| formula | case | functional | remark | initial-state chemical shift of the O 1s binding energy from its mean in the defect-free film [eV] | O 1s binding energy shift without final-state effects, relative to the same atom in the absence of the defect [eV] |
|---|---|---|---|---|---|
| amorphous InGaZnO4 | O atom (bonded to 1 In, 1 Ga and 1 Zn; 3.44 Å from the defect) at an O vacancy (charge 0; the missing O was bonded to 1 Ga and 2 Zn; nearest metals Zn at 1.8 Å, Zn at 2.4 Å, Ga at 3.5 Å, Zn at 3.6 Å and Zn at 3.6 Å) | DFT (r2SCAN) | not checked against measurements; a learned potential made the glass; it may ionize in a larger cell; includes a lasting rearrangement of the glass; with the core hole its sign may differ | -0.09 | -0.11 |